formula, theory, remark, distance to the closest C atom at the energetically most favorable site [Å], "height h at the preferred adsorption site, above the top atom of the clean surface [Å]", Bader charge at the lowest-energy site [e], absolute Hirshfeld spin moment of the adatom at its most stable site [μ_B]
W/graphene (single adatom) at 3% biaxial tension, r2SCAN+rVV10, functionals disagree on its spin, 2.33, 2.26, 0.46, 4.83